DFT results

With harmonic transition-state theory on RPBE//rev-vdW-DF2, we obtain for the reaction SiHCl2* → SiCl2* + H* on Rh(111) (remark: the saddle is mainly another motion than the bond's breaking) a decadic logarithm of the forward rate coefficient in s⁻¹ at 200 °C of 12.3, a decadic logarithm of the forward rate coefficient in s⁻¹ at 300 °C of 12.4, a decadic logarithm of the forward rate coefficient in s⁻¹ at 400 °C of 12.5 and a log10 of the site-normalized backward rate constant in s⁻¹ at unit coverages, 300 °C of 4.1.

With ωB97M-V//ωB97X-D3(BJ), we obtain for the gas-phase reaction GeF4⁻ → GeF3 + F⁻ (remark: not checked against measurements) an energy change on dissociation at 0 K of 3.36 eV.

With r²SCAN+rVV10 + harmonic transition-state theory on rescaled r²SCAN geometries and vibrations, we obtain for S migration by the interstitial mechanism in CuAl2 in I4/mcm (in the fastest direction, along [001], under 1 bar of S2, as if the solution stayed dilute and no compound formed) (remark: not checked against measurements) a log₁₀[Φ/(atoms m⁻¹ s⁻¹)] at 400 °C of 10.4 and a log₁₀[Φ/(atoms m⁻¹ s⁻¹)] at 800 °C of 13.2.

Calculations on the gas-phase dissociation Sn(OMe)3⁻ → Sn(OMe)2 + OCH3⁻ with ωB97M-V//ωB97X-D3(BJ) (remark: not checked against measurements) yield an energy change on dissociation at 0 K of 2.80 eV.